First-principles data

## monoclinic As2Se3 (P21/c, #14), F_i center
DD-RSH-CAM results
nearest-neighbor F-As distance (charge state +1): 1.68 Å
nearest-neighbor F-As distance (charge state -1): 1.81 Å